crystal	space group	system	method	remark	result	experimental value
rhombohedral Sc2O3	R-3c	temperature: 300	Boltzmann equation in r2SCAN	-	average lattice thermal conductivity at 300 K from the Boltzmann transport equation with r2SCAN 15.78 W/m·K; lattice thermal conductivity along the least conductive direction at 300 K (BTE, r2SCAN) 15.71 W/m·K; ratio of maximum to minimum directional lattice thermal conductivity at 300 K from the Boltzmann transport equation with the r2SCAN functional 1.01; average relative linewidth ⟨Γ/ω⟩ at 300 K from the r2SCAN phonon Boltzmann equation 1.38 %; off-diagonal share of the lattice thermal conductivity at 300 K from r2SCAN Boltzmann transport 2.99 %	Sc2O3 (Ia-3): thermal conductivity 18 W/(m K) (single crystal, undoped)
monoclinic AlCr(BO3)2	C2/m	temperature: 300, grain: 20	Boltzmann equation in r2SCAN	without scattering by spins	average lattice thermal conductivity at 300 K from the Boltzmann transport equation with r2SCAN 35.00 W/m·K; lattice thermal conductivity along the least conductive direction at 300 K (BTE, r2SCAN) 27.01 W/m·K; ratio of maximum to minimum directional lattice thermal conductivity at 300 K from the Boltzmann transport equation with the r2SCAN functional 1.64; average lattice thermal conductivity at 300 K for a grain size of 20 nm (r2SCAN) 10.9 W/m·K	-
tetragonal BeSiN2	P-4m2	temperature: 300, grain: 20	Boltzmann equation in r2SCAN	-	average lattice thermal conductivity at 300 K from the Boltzmann transport equation with r2SCAN 274.33 W/m·K; lattice thermal conductivity along the least conductive direction at 300 K (BTE, r2SCAN) 173.52 W/m·K; ratio of maximum to minimum directional lattice thermal conductivity at 300 K from the Boltzmann transport equation with the r2SCAN functional 1.87; average relative linewidth ⟨Γ/ω⟩ at 300 K from the r2SCAN phonon Boltzmann equation 0.13 %; off-diagonal share of the lattice thermal conductivity at 300 K from r2SCAN Boltzmann transport 0.02 %; average lattice thermal conductivity at 300 K for a grain size of 20 nm (r2SCAN) 38.3 W/m·K	-
monoclinic YAl3O6	C2/m	temperature: 300, grain: 20	Boltzmann equation in r2SCAN	-	average lattice thermal conductivity at 300 K from the Boltzmann transport equation with r2SCAN 15.60 W/m·K; lattice thermal conductivity along the least conductive direction at 300 K (BTE, r2SCAN) 13.95 W/m·K; ratio of maximum to minimum directional lattice thermal conductivity at 300 K from the Boltzmann transport equation with the r2SCAN functional 1.20; average relative linewidth ⟨Γ/ω⟩ at 300 K from the r2SCAN phonon Boltzmann equation 1.22 %; off-diagonal share of the lattice thermal conductivity at 300 K from r2SCAN Boltzmann transport 3.37 %; average lattice thermal conductivity at 300 K for a grain size of 20 nm (r2SCAN) 7.2 W/m·K	-
monoclinic Ru2GeSi	P21	temperature: 300	Boltzmann equation in r2SCAN	-	average lattice thermal conductivity at 300 K from the Boltzmann transport equation with r2SCAN 10.90 W/m·K; lattice thermal conductivity along the least conductive direction at 300 K (BTE, r2SCAN) 10.47 W/m·K; ratio of maximum to minimum directional lattice thermal conductivity at 300 K from the Boltzmann transport equation with the r2SCAN functional 1.07; average relative linewidth ⟨Γ/ω⟩ at 300 K from the r2SCAN phonon Boltzmann equation 0.70 %; off-diagonal share of the lattice thermal conductivity at 300 K from r2SCAN Boltzmann transport 1.00 %	-
orthorhombic Cs7NbBi2Sb2	Pmn21	temperature: 300	Boltzmann equation in r2SCAN+rVV10	-	average lattice thermal conductivity at 300 K from the Boltzmann transport equation with r2SCAN 0.21 W/m·K; lattice thermal conductivity along the least conductive direction at 300 K (BTE, r2SCAN) 0.21 W/m·K; ratio of maximum to minimum directional lattice thermal conductivity at 300 K from the Boltzmann transport equation with the r2SCAN functional 1.05; mean relative phonon linewidth at 300 K (dispersion-corrected r2SCAN) 5.1 %; proportion of κ_lat due to interband phonon tunnelling at 300 K (r2SCAN with vdW interactions) 42 %	-
orthorhombic BaAgScTe3	Pnma	temperature: 300	Boltzmann equation in r2SCAN	-	average lattice thermal conductivity at 300 K from the Boltzmann transport equation with r2SCAN 1.02 W/m·K; lattice thermal conductivity along the least conductive direction at 300 K (BTE, r2SCAN) 0.67 W/m·K; ratio of maximum to minimum directional lattice thermal conductivity at 300 K from the Boltzmann transport equation with the r2SCAN functional 2.41; average relative linewidth ⟨Γ/ω⟩ at 300 K from the r2SCAN phonon Boltzmann equation 4.30 %; off-diagonal share of the lattice thermal conductivity at 300 K from r2SCAN Boltzmann transport 13.87 %	-
CuPdSe2Cl	Pnma	temperature: 300	Boltzmann equation in r2SCAN+rVV10	-	average lattice thermal conductivity at 300 K from the Boltzmann transport equation with r2SCAN 4.22 W/m·K; lattice thermal conductivity along the least conductive direction at 300 K (BTE, r2SCAN) 3.02 W/m·K; ratio of maximum to minimum directional lattice thermal conductivity at 300 K from the Boltzmann transport equation with the r2SCAN functional 1.61; average relative linewidth ⟨Γ/ω⟩ at 300 K from the r2SCAN phonon Boltzmann equation 2.06 %; off-diagonal share of the lattice thermal conductivity at 300 K from r2SCAN Boltzmann transport 3.97 %	-
tetragonal LiHg2InTe4	I-4	temperature: 300	Boltzmann equation in r2SCAN	-	average lattice thermal conductivity at 300 K from the Boltzmann transport equation with r2SCAN 0.70 W/m·K; lattice thermal conductivity along the least conductive direction at 300 K (BTE, r2SCAN) 0.63 W/m·K; ratio of maximum to minimum directional lattice thermal conductivity at 300 K from the Boltzmann transport equation with the r2SCAN functional 1.18; average relative linewidth ⟨Γ/ω⟩ at 300 K from the r2SCAN phonon Boltzmann equation 5.21 %; off-diagonal share of the lattice thermal conductivity at 300 K from r2SCAN Boltzmann transport 9.48 %	-
trigonal SrBi2O6	P-31m	temperature: 300, grain: 50	Boltzmann equation in r2SCAN	-	average lattice thermal conductivity at 300 K from the Boltzmann transport equation with r2SCAN 5.77 W/m·K; lattice thermal conductivity along the least conductive direction at 300 K (BTE, r2SCAN) 3.61 W/m·K; ratio of maximum to minimum directional lattice thermal conductivity at 300 K from the Boltzmann transport equation with the r2SCAN functional 1.90; average relative linewidth ⟨Γ/ω⟩ at 300 K from the r2SCAN phonon Boltzmann equation 1.34 %; off-diagonal share of the lattice thermal conductivity at 300 K from r2SCAN Boltzmann transport 2.58 %; average lattice thermal conductivity at 300 K for a grain size of 50 nm (r2SCAN) 3.2 W/m·K	-
orthorhombic Au2InGaTe4	I222	temperature: 300	Boltzmann equation in r2SCAN+rVV10	-	average lattice thermal conductivity at 300 K from the Boltzmann transport equation with r2SCAN 1.20 W/m·K; lattice thermal conductivity along the least conductive direction at 300 K (BTE, r2SCAN) 0.60 W/m·K; ratio of maximum to minimum directional lattice thermal conductivity at 300 K from the Boltzmann transport equation with the r2SCAN functional 2.51; average relative linewidth ⟨Γ/ω⟩ at 300 K from the r2SCAN phonon Boltzmann equation 4.68 %; off-diagonal share of the lattice thermal conductivity at 300 K from r2SCAN Boltzmann transport 5.18 %	-
monoclinic Mg8CuAg7Sb8	C2	temperature: 300	Boltzmann equation in r2SCAN+rVV10	-	average lattice thermal conductivity at 300 K from the Boltzmann transport equation with r2SCAN 0.59 W/m·K; lattice thermal conductivity along the least conductive direction at 300 K (BTE, r2SCAN) 0.56 W/m·K; ratio of maximum to minimum directional lattice thermal conductivity at 300 K from the Boltzmann transport equation with the r2SCAN functional 1.14; mean relative phonon linewidth at 300 K (dispersion-corrected r2SCAN) 5.7 %; proportion of κ_lat due to interband phonon tunnelling at 300 K (r2SCAN with vdW interactions) 39 %	-
monoclinic SnONH	C2/m	temperature: 300	Boltzmann equation in r2SCAN+rVV10	-	average lattice thermal conductivity at 300 K from the Boltzmann transport equation with r2SCAN 38.00 W/m·K; smallest principal value of the lattice thermal conductivity tensor at 300 K from r²SCAN with van der Waals interactions 11.37 W/m·K; ratio of maximum to minimum directional lattice thermal conductivity at 300 K from the Boltzmann transport equation with the r2SCAN functional 4.62; mean relative phonon linewidth at 300 K (dispersion-corrected r2SCAN) 1.0 %; off-diagonal share of the lattice thermal conductivity at 300 K from r2SCAN Boltzmann transport 0.60 %	-
orthorhombic TlBr3	Cccm	temperature: 300	Boltzmann equation in r2SCAN	-	average lattice thermal conductivity at 300 K from the Boltzmann transport equation with r2SCAN 0.40 W/m·K; lattice thermal conductivity along the least conductive direction at 300 K (BTE, r2SCAN) 0.30 W/m·K; ratio of maximum to minimum directional lattice thermal conductivity at 300 K from the Boltzmann transport equation with the r2SCAN functional 1.64; r2SCAN average phonon linewidth-to-frequency ratio at 300 K 7.1 %	-
orthorhombic MgGa2GeN4	Pmn21	temperature: 300	Boltzmann equation in r2SCAN	-	average lattice thermal conductivity at 300 K from the Boltzmann transport equation with r2SCAN 93.22 W/m·K; minimum over directions of the r2SCAN lattice thermal conductivity (LTC) at 300 K 89.9 W/m·K; ratio of maximum to minimum directional lattice thermal conductivity at 300 K from the Boltzmann transport equation with the r2SCAN functional 1.09; average relative linewidth ⟨Γ/ω⟩ at 300 K from the r2SCAN phonon Boltzmann equation 0.44 %; off-diagonal share of the lattice thermal conductivity at 300 K from r2SCAN Boltzmann transport 0.17 %	-
tetragonal KTlIn2Se4	I422	temperature: 300	Boltzmann equation in r2SCAN+rVV10	-	average lattice thermal conductivity at 300 K from the Boltzmann transport equation with r2SCAN 1.00 W/m·K; lattice thermal conductivity along the least conductive direction at 300 K (BTE, r2SCAN) 0.54 W/m·K; ratio of maximum to minimum directional lattice thermal conductivity at 300 K from the Boltzmann transport equation with the r2SCAN functional 3.54; average relative linewidth ⟨Γ/ω⟩ at 300 K from the r2SCAN phonon Boltzmann equation 3.80 %; off-diagonal share of the lattice thermal conductivity at 300 K from r2SCAN Boltzmann transport 8.00 %	-
Na2InAlSn4	P21	temperature: 300	Boltzmann equation in r2SCAN	-	average lattice thermal conductivity at 300 K from the Boltzmann transport equation with r2SCAN 1.02 W/m·K; lattice thermal conductivity along the least conductive direction at 300 K (BTE, r2SCAN) 0.91 W/m·K; ratio of maximum to minimum directional lattice thermal conductivity at 300 K from the Boltzmann transport equation with the r2SCAN functional 1.25; average relative linewidth ⟨Γ/ω⟩ at 300 K from the r2SCAN phonon Boltzmann equation 3.25 %; off-diagonal share of the lattice thermal conductivity at 300 K from r2SCAN Boltzmann transport 11.54 %	-
MgSi10C10	P3m1	temperature: 300	Boltzmann equation in r2SCAN	-	average lattice thermal conductivity at 300 K from the Boltzmann transport equation with r2SCAN 114.40 W/m·K; lattice thermal conductivity along the least conductive direction at 300 K (BTE, r2SCAN) 51.15 W/m·K; ratio of maximum to minimum directional lattice thermal conductivity at 300 K from the Boltzmann transport equation with the r2SCAN functional 2.85; average relative linewidth ⟨Γ/ω⟩ at 300 K from the r2SCAN phonon Boltzmann equation 0.22 %; off-diagonal share of the lattice thermal conductivity at 300 K from r2SCAN Boltzmann transport 0.26 %	-
orthorhombic ZnAl2GeN4	Pmn21	temperature: 300	Boltzmann equation in r2SCAN	-	average lattice thermal conductivity at 300 K from the Boltzmann transport equation with r2SCAN 72.20 W/m·K; minimum over directions of the r2SCAN lattice thermal conductivity (LTC) at 300 K 64.0 W/m·K; ratio of maximum to minimum directional lattice thermal conductivity at 300 K from the Boltzmann transport equation with the r2SCAN functional 1.20; average relative linewidth ⟨Γ/ω⟩ at 300 K from the r2SCAN phonon Boltzmann equation 0.44 %; off-diagonal share of the lattice thermal conductivity at 300 K from r2SCAN Boltzmann transport 0.23 %	-
cubic VIrGe	F-43m	temperature: 300, grain: 20	Boltzmann equation in r2SCAN+rVV10	-	average lattice thermal conductivity at 300 K from the Boltzmann transport equation with r2SCAN 35.23 W/m·K; lattice thermal conductivity along the least conductive direction at 300 K (BTE, r2SCAN) 35.23 W/m·K; ratio of maximum to minimum directional lattice thermal conductivity at 300 K from the Boltzmann transport equation with the r2SCAN functional 1.00; average relative linewidth ⟨Γ/ω⟩ at 300 K from the r2SCAN phonon Boltzmann equation 0.32 %; off-diagonal share of the lattice thermal conductivity at 300 K from r2SCAN Boltzmann transport 0.66 %; average κ_lat (r2SCAN+vdW, 300 K, grain size 20 nm) 7.22 W/m·K	-
hexagonal WSeS	P-6m2	temperature: 300	Boltzmann equation in r2SCAN+rVV10	-	average lattice thermal conductivity at 300 K from the Boltzmann transport equation with r2SCAN 76.13 W/m·K; mean relative phonon linewidth at 300 K (dispersion-corrected r2SCAN) 0.2 %; off-diagonal share of the lattice thermal conductivity at 300 K from r2SCAN Boltzmann transport 0.10 %	-
cubic ZrAuAl	F-43m	temperature: 300	Boltzmann equation in r2SCAN	-	average lattice thermal conductivity at 300 K from the Boltzmann transport equation with r2SCAN 19.68 W/m·K; lattice thermal conductivity along the least conductive direction at 300 K (BTE, r2SCAN) 19.68 W/m·K; ratio of maximum to minimum directional lattice thermal conductivity at 300 K from the Boltzmann transport equation with the r2SCAN functional 1.00; average relative linewidth ⟨Γ/ω⟩ at 300 K from the r2SCAN phonon Boltzmann equation 0.63 %; off-diagonal share of the lattice thermal conductivity at 300 K from r2SCAN Boltzmann transport 0.46 %	-
GdTa7O19	P-6c2	-	Boltzmann equation in r2SCAN	without scattering by spins	average lattice thermal conductivity at 300 K from the Boltzmann transport equation with r2SCAN 2.49 W/m·K	-
triclinic Zn11SiSb10	P1	temperature: 300	Boltzmann equation in r2SCAN	-	average lattice thermal conductivity at 300 K from the Boltzmann transport equation with r2SCAN 1.69 W/m·K; lattice thermal conductivity along the least conductive direction at 300 K (BTE, r2SCAN) 1.57 W/m·K; ratio of maximum to minimum directional lattice thermal conductivity at 300 K from the Boltzmann transport equation with the r2SCAN functional 1.17; average relative linewidth ⟨Γ/ω⟩ at 300 K from the r2SCAN phonon Boltzmann equation 4.96 %; off-diagonal share of the lattice thermal conductivity at 300 K from r2SCAN Boltzmann transport 11.80 %	-
monoclinic MgZn3Sb4	P21	temperature: 300	Boltzmann equation in r2SCAN	-	average lattice thermal conductivity at 300 K from the Boltzmann transport equation with r2SCAN 1.60 W/m·K; lattice thermal conductivity along the least conductive direction at 300 K (BTE, r2SCAN) 1.52 W/m·K; ratio of maximum to minimum directional lattice thermal conductivity at 300 K from the Boltzmann transport equation with the r2SCAN functional 1.09; average relative linewidth ⟨Γ/ω⟩ at 300 K from the r2SCAN phonon Boltzmann equation 3.86 %; off-diagonal share of the lattice thermal conductivity at 300 K from r2SCAN Boltzmann transport 9.35 %	-
hexagonal KSnSb	P63mc	temperature: 300	Boltzmann equation in r2SCAN	-	average lattice thermal conductivity at 300 K from the Boltzmann transport equation with r2SCAN 2.23 W/m·K; lattice thermal conductivity along the least conductive direction at 300 K (BTE, r2SCAN) 1.38 W/m·K; ratio of maximum to minimum directional lattice thermal conductivity at 300 K from the Boltzmann transport equation with the r2SCAN functional 1.92; average relative linewidth ⟨Γ/ω⟩ at 300 K from the r2SCAN phonon Boltzmann equation 2.25 %; off-diagonal share of the lattice thermal conductivity at 300 K from r2SCAN Boltzmann transport 2.75 %	-
Rb5AlO4	Pnma	temperature: 300	Boltzmann equation in r2SCAN	-	average lattice thermal conductivity at 300 K from the Boltzmann transport equation with r2SCAN 0.76 W/m·K; lattice thermal conductivity along the least conductive direction at 300 K (BTE, r2SCAN) 0.65 W/m·K; ratio of maximum to minimum directional lattice thermal conductivity at 300 K from the Boltzmann transport equation with the r2SCAN functional 1.27; r2SCAN average phonon linewidth-to-frequency ratio at 300 K 5.3 %; proportion of the phonon thermal conductivity due to interband tunnelling at 300 K in r2SCAN 32 %	-
tetragonal La3BiThO4Te	P4/nmm	temperature: 300	Boltzmann equation in r2SCAN	-	average lattice thermal conductivity at 300 K from the Boltzmann transport equation with r2SCAN 5.79 W/m·K; minimum over directions of the r2SCAN lattice thermal conductivity (LTC) at 300 K 1.92 W/m·K; κ_L,max/κ_L,min (r2SCAN, 300 K) 4; r2SCAN average phonon linewidth-to-frequency ratio at 300 K 1.7 %; off-diagonal share of the lattice thermal conductivity at 300 K from r2SCAN Boltzmann transport 3.73 %	-
hexagonal WMoS4	P-6m2	temperature: 300	Boltzmann equation in r2SCAN+rVV10	-	average lattice thermal conductivity at 300 K from the Boltzmann transport equation with r2SCAN 95.80 W/m·K; lattice thermal conductivity along the least conductive direction at 300 K (BTE, r2SCAN) 1.76 W/m·K; κ_lat anisotropy (most conductive over least conductive direction) at T = 300 K in r2SCAN with a dispersion correction 81.3; mean relative phonon linewidth at 300 K (dispersion-corrected r2SCAN) 0.2 %; off-diagonal share of the lattice thermal conductivity at 300 K from r2SCAN Boltzmann transport 0.04 %	-
tetragonal AgGaSi2P4	I-4	temperature: 300, grain: 50	Boltzmann equation in r2SCAN	-	average lattice thermal conductivity at 300 K from the Boltzmann transport equation with r2SCAN 16.19 W/m·K; lattice thermal conductivity along the least conductive direction at 300 K (BTE, r2SCAN) 14.37 W/m·K; ratio of maximum to minimum directional lattice thermal conductivity at 300 K from the Boltzmann transport equation with the r2SCAN functional 1.19; average relative linewidth ⟨Γ/ω⟩ at 300 K from the r2SCAN phonon Boltzmann equation 0.77 %; off-diagonal share of the lattice thermal conductivity at 300 K from r2SCAN Boltzmann transport 0.48 %; average lattice thermal conductivity at 300 K for a grain size of 50 nm (r2SCAN) 3.8 W/m·K	-
tetragonal BeAl2SiN4	I-4	temperature: 300, grain: 20	Boltzmann equation in r2SCAN+rVV10	-	average lattice thermal conductivity at 300 K from the Boltzmann transport equation with r2SCAN 138.17 W/m·K; lattice thermal conductivity along the least conductive direction at 300 K (BTE, r2SCAN) 130.09 W/m·K; ratio of maximum to minimum directional lattice thermal conductivity at 300 K from the Boltzmann transport equation with the r2SCAN functional 1.09; average relative linewidth ⟨Γ/ω⟩ at 300 K from the r2SCAN phonon Boltzmann equation 0.20 %; off-diagonal share of the lattice thermal conductivity at 300 K from r2SCAN Boltzmann transport 0.08 %; average κ_lat (r2SCAN+vdW, 300 K, grain size 20 nm) 20.8 W/m·K	-
trigonal InSiAsO6	P-31c	temperature: 300	Boltzmann equation in r2SCAN	-	average lattice thermal conductivity at 300 K from the Boltzmann transport equation with r2SCAN 20.24 W/m·K; minimum over directions of the r2SCAN lattice thermal conductivity (LTC) at 300 K 17.0 W/m·K; ratio of maximum to minimum directional lattice thermal conductivity at 300 K from the Boltzmann transport equation with the r2SCAN functional 1.29; average relative linewidth ⟨Γ/ω⟩ at 300 K from the r2SCAN phonon Boltzmann equation 0.73 %; off-diagonal share of the lattice thermal conductivity at 300 K from r2SCAN Boltzmann transport 1.90 %	-